Calculated properties

r2SCAN meta-GGA predicts that La2MnNi9 in P4/mmm has a Fermi-level density of states of 0.62 per eV per atom.

r2SCAN meta-GGA gives Sc3MoMn8 in P1 a Fermi-level density of states of 0.78 per eV per atom.

r2SCAN meta-GGA predicts that AlZr4S8 in F-43m has a Fermi-level density of states of 0.33 per eV per atom.

r2SCAN meta-GGA gives Sc4Sb2AsTe in P2/m a Fermi-level density of states of 0.29 per eV per atom.

r2SCAN+rVV10 predicts that La3SnSb2 in Immm has a Fermi-level density of states of 0.57 per eV per atom.

r2SCAN meta-GGA predicts that Sc4Co2Sn5 in P2/m has a Fermi-level density of states of 0.40 per eV per atom.

r2SCAN meta-GGA predicts that NaRhBi in P4/nmm has a Fermi-level density of states of 0.75 per eV per atom.

r2SCAN meta-GGA gives CuAuO2 in P63/mmc a Fermi-level density of states of 0.30 per eV per atom.

r2SCAN meta-GGA predicts that Ti2Ru5B4 in Pbam has a Fermi-level density of states of 0.31 per eV per atom.

r2SCAN meta-GGA predicts that Ho2Ni2Al in Immm has a Fermi-level density of states of 0.55 per eV per atom.

r2SCAN meta-GGA predicts that Y2ScZnN in P4/mmm has a Fermi-level density of states of 0.75 per eV per atom.

r2SCAN meta-GGA gives La2Pd2Ge3 in Cmcm a Fermi-level density of states of 0.44 per eV per atom.

r2SCAN meta-GGA predicts that FeRhSb4 in P-1 has a Fermi-level density of states of 0.45 per eV per atom.

r2SCAN meta-GGA gives SrRhAl6 in P4/mmm a Fermi-level density of states of 0.32 per eV per atom.

r2SCAN meta-GGA predicts that MnHf4S8 in R-3m has a Fermi-level density of states of 0.28 per eV per atom.

r2SCAN meta-GGA gives CaMgRh in Imma a Fermi-level density of states of 0.46 per eV per atom.

r2SCAN meta-GGA predicts that W3NiRh4 in I4/mmm has a Fermi-level density of states of 0.65 per eV per atom.

r2SCAN meta-GGA gives BaPdAu in P-6m2 a Fermi-level density of states of 0.34 per eV per atom.

r2SCAN meta-GGA predicts that PdAgAu14 in Amm2 has a Fermi-level density of states of 0.37 per eV per atom.

r2SCAN meta-GGA gives MgPt3Si in Cm a Fermi-level density of states of 0.27 per eV per atom.

r2SCAN meta-GGA predicts that Ag6MgF12 in R-3 has a Fermi-level density of states of 0.34 per eV per atom.

r2SCAN meta-GGA gives CaRh3Ge7 in R-3c a Fermi-level density of states of 0.25 per eV per atom.

r2SCAN meta-GGA predicts that CaPd4CuSn2 in R-3m has a Fermi-level density of states of 0.42 per eV per atom.

r2SCAN meta-GGA gives YPdSb2 in P4/nmm a Fermi-level density of states of 0.54 per eV per atom.

r2SCAN meta-GGA gives Y4CoAg in C2/c a Fermi-level density of states of 0.75 per eV per atom.

r2SCAN meta-GGA gives Sr3Ag2Sn3 in Cmcm a Fermi-level density of states of 0.44 per eV per atom.

r2SCAN meta-GGA gives Ti2GaC in R3m a Fermi-level density of states of 0.27 per eV per atom.

r2SCAN meta-GGA predicts that Y2Co2AlSn3 in Cm has a Fermi-level density of states of 0.29 per eV per atom.

r2SCAN+rVV10 predicts that ZrBi2 in I4/mcm has a Fermi-level density of states of 0.21 per eV per atom.

r2SCAN meta-GGA gives W2PdPt8 in C2/m a Fermi-level density of states of 0.80 per eV per atom.

r2SCAN meta-GGA predicts that Rh3IrGe4 in Pm has a Fermi-level density of states of 0.46 per eV per atom.

r2SCAN meta-GGA predicts that Y2Ru5GeSi2 in P4/mbm has a Fermi-level density of states of 0.31 per eV per atom.